Crystal, System, Functional, Remark, Mean Bader charge of Ba [e], Mean Bader charge of Zr [e], Mean Bader charge of O [e]
polar Pca2₁ ZrO₂ containing Ba on 6.25% of cation sites together with compensating O-site vacancies on 3.12% of O sites, "clamped to the polar phase's (111) plane at +2% biaxial strain, in its own lowest orientation, one quasi-random Zr30Ba2O62 cell", r2SCAN+rVV10, the best-oriented polar phase is strongly distorted, 1.55, 2.68, -1.35